Computed values

Calculations on tantalum replacing yttrium in B2 InY (sublattice concentration 1/16) with r2SCAN yield a cell length a of 3.728 Å, an average nearest-neighbor distance at the 8-coordinate dopant site of 3.140 Å and a lattice volume change on a per-atom basis of -2.039 %.

With HSE06, we obtain for Ag4Si2SeSTe4 (Cm) a ΔE$_{mix}$ vs. Cmc21 Ag$_{2}$SiSeTe$_{2}$ and Cmc21 Ag$_{2}$SiSTe$_{2}$ of 0.997 meV per atom.